DFT results

Q: What does r²SCAN+D3(BJ)-ATM give for a boron dopant on a carbon site in Nb4TiC4 (space group #87) (1 in 16)?
A: The density of states within about 0.4 eV of the Fermi energy is 0.390 states/eV per atom.

Task: estimate the DFT-LDA result for a neutral Ti-on-Ta antisite in Ti6Ta2Mo (space group P-3) (27-atom cell).
Answer: density of states within about 0.4 eV of the Fermi energy 1.216 states/eV per atom

Q: What does TM give for a neutral tantalum monovacancy in Pd6TaMg (space group #123) (32-atom cell)?
A: The density of states within about 0.4 eV of the Fermi energy is 0.784 states/eV per atom.

Task: estimate the r²SCAN+SOC result for a neutral native tellurium interstitial in Y8Ge5Te (space group #82) (28-atom cell).
Answer: density of states within about 0.4 eV of the Fermi energy 0.592 states/eV per atom

Q: What does BEEF-vdW give for a neutral phosphorus-on-zinc antisite defect in Zn3BaP3 (space group #223) (28-atom cell)?
A: The density of states within about 0.4 eV of the Fermi energy is 0.130 states/eV per atom.

Q: What does MS-B86bl give for Mg4Rh2AuCu (space group R-3m)?
A: The density of states within about 0.4 eV of the Fermi energy is 0.367 states/eV per atom.

Q: What does HSEsol give for a neutral Cs vacancy in Cs4O5At (space group I4) (30-atom cell) (remark: doubtful: the average over energy may be far from the value at the Fermi level itself, and can even change the other way)?
A: The density of states within about 0.4 eV of the Fermi energy is 0.263 states/eV per atom.

Q: What does DFT (PBEsol) give for a neutral iron monovacancy in Pt3Fe (space group #194) (24-atom cell)?
A: The density of states within about 0.4 eV of the Fermi energy is 0.999 states/eV per atom, the spin polarization near EF is -14.30 %, the total spin magnetic moment of the cell is 20.74 μB and the maximum spin magnetic moment on a single atom is 3.202 μB.

Q: What does rVV10 give for TiPt3Se8 (space group P-3m1) (remark: doubtful: the average over energy may be far from the value at the Fermi level itself, and can even change the other way)?
A: The density of states within about 0.4 eV of the Fermi energy is 0.351 states/eV per atom.

Q: What does v2-sregTM give for Ta5Zr3C8 (space group #12)?
A: The density of states within about 0.4 eV of the Fermi energy is 0.274 states/eV per atom.

Q: What does N12 give for Ni5As (space group #12)?
A: The density of states within about 0.4 eV of the Fermi energy is 1.267 states/eV per atom.

Q: What does HSE06 hybrid DFT give for an arsenic dopant on a silicon site (site 2 of 3) in ZnPd3Sr2Si4 (space group #115) (25% As)?
A: The density of states within about 0.4 eV of the Fermi energy is 0.341 states/eV per atom.

Q: What does HSE06 hybrid DFT give for a tungsten dopant on a zirconium site in Al5Ni2Zr (space group #139) (1 in 5)?
A: The density of states within about 0.4 eV of the Fermi energy is 0.204 states/eV per atom.

Q: What does HSE06 hybrid DFT give for In5SnSe6 (space group P-1) (close pair)?
A: The density of states within about 0.4 eV of the Fermi energy is 0.059 states/eV per atom.

Q: What does optB86b-vdW give for Cu5Pt7 (space group #25)?
A: The density of states within about 0.4 eV of the Fermi energy is 0.764 states/eV per atom.

Task: estimate the optB88-vdW result for Ga4Ag3PdBa2 (space group #115).
Answer: density of states within about 0.4 eV of the Fermi energy 0.575 states/eV per atom

Q: What does DFT (PBEsol) give for a sulfur dopant on an arsenic site in ZnCuAs (space group #36) (1 in 8) (remark: doubtful: this method may have relaxed the cell to another structure than the given one)?
A: The density of states within about 0.4 eV of the Fermi energy is 0.173 states/eV per atom.

Q: What does DFT (PBEsol) give for CrCo2 (space group P21/m)?
A: The density of states within about 0.4 eV of the Fermi energy is 1.168 states/eV per atom.

Q: What does optB86b-vdW give for Li substituting for Co in V3Co (space group Pm-3n) (1 in 8)?
A: The density of states within about 0.4 eV of the Fermi energy is 1.107 states/eV per atom.

Task: estimate the DFT (PBEsol) result for a palladium dopant on a silver site (site 2 of 4) in SnGa2Ag9 (space group #123) (1 in 18) (remark: doubtful).
Answer: density of states within about 0.4 eV of the Fermi energy 0.339 states/eV per atom

Task: estimate the HSE06 hybrid DFT result for a neutral carbon interstitial in In6Ag6Ca (space group #12) (26-atom cell).
Answer: density of states within about 0.4 eV of the Fermi energy 0.274 states/eV per atom

Q: What does r2SCAN meta-GGA give for a neutral gold monovacancy in Au2RuY3 (space group #123) (24-atom cell)?
A: The density of states within about 0.4 eV of the Fermi energy is 0.561 states/eV per atom.

Q: What does HSE06 hybrid DFT give for a neutral carbon monovacancy (next to 5 Hf and 1 Zr) in Zr2Hf3C2N3 (space group #107) (50-atom cell)?
A: The density of states within about 0.4 eV of the Fermi energy is 0.218 states/eV per atom.

Task: estimate the r2SCAN meta-GGA result for Ti2TaMoCo8 (space group Pmm2).
Answer: density of states within about 0.4 eV of the Fermi energy 1.049 states/eV per atom, spin polarization near EF -17.82 % and maximum spin magnetic moment on a single atom 1.508 μB

Q: What does HISS give for Hf2GeSb (space group P63/mmc)?
A: The density of states within about 0.4 eV of the Fermi energy is 0.359 states/eV per atom.

Task: estimate the r2SCAN meta-GGA result for alpha-tantalum hemicarbide.
Answer: density of states within about 0.4 eV of the Fermi energy 0.228 states/eV per atom

Task: estimate the r²SCAN+rVV10 result for Cd substituting for Al in Pd3Ag2Al (space group C2/m) (1 in 6).
Answer: density of states within about 0.4 eV of the Fermi energy 0.248 states/eV per atom

Q: What does r2SCAN meta-GGA give for a ruthenium dopant on an iridium site (13-fold site) in Ir6Ti2B (space group #123) (1 in 24)?
A: The density of states within about 0.4 eV of the Fermi energy is 0.344 states/eV per atom.

Q: What does SCAN give for a neutral Ir vacancy (10-fold site) in TiIrGe (space group P-62c) (36-atom cell)?
A: The density of states within about 0.4 eV of the Fermi energy is 0.393 states/eV per atom.

Q: What does optB88-vdW give for a zirconium dopant on a hafnium site (14-fold site) in Hf4O (space group #221) (1 in 32)?
A: The density of states within about 0.4 eV of the Fermi energy is 0.754 states/eV per atom.

Q: What does SG4 give for Cd substituting for Zn in Hf3PtCu2Zn3 (space group P-62m) (11.1% Cd)?
A: The density of states within about 0.4 eV of the Fermi energy is 0.703 states/eV per atom.

Task: estimate the optB88-vdW result for V2NiSe6 (space group #12).
Answer: density of states within about 0.4 eV of the Fermi energy 0.361 states/eV per atom